Calculated properties

When the (110) surface plane of Ag4 Hf1 Sc1 (P4/mmm, No. 123) (slab thickness = 9.9 Å) is calculated with r²SCAN, the work function is 4.33 eV.
We ran r2SCAN+rVV10 on the (11-20) surface plane of theta-TaN (slab thickness = 4.4 Å) and found that its density of states within about 0.2 eV of the Fermi level is 1.028 states/eV per atom.